DFT results

Compound & Functional & Remark & (+/0) CTL above the VBM [eV] & (+/0) CTL below the CBM [eV] & ε(+1/0) vs. vacuum [eV] & (−/2−) CTL above the VBM [eV] & (−/2−) CTL below the CBM [eV] & ε(-1/-2) vs. vacuum [eV] \\
\hline
Mo vacancy (V_Mo) in an unsupported 2H-MoS$_{2}$ monolayer & HSE06 & a charge is only barely stable; such values missed their lab check & 0.03 & 2.19 & -6.34 & 2.14 & 0.08 & -4.23 \\